DFT results

Task: estimate the transition-state theory on optB88-vdW//r2SCAN+rVV10 (no better than guessing on published processes) result for the initial uptake of MoO2Cl2 after the inhibitor acetylacetone (enol) (100 Pa; a full layer wherever it stays) on pristine Ru(0001) compared to a-HfO2 with a surface OH density of 6.7 per nm² (p_precursor = 10 Pa) (remark: r2SCAN+rVV10 missed its lab check on sticking probabilities; first steps on ideal surfaces, not a film's selectivity; one patch of a glass that a learned potential made; this approach missed its lab check on selectivity; uptake on HfO2 is rough; uptake on Ru(0001) may be too high).
Answer: log10[uptake rate on Ru(0001) / uptake rate on HfO2] at 250 °C 7.4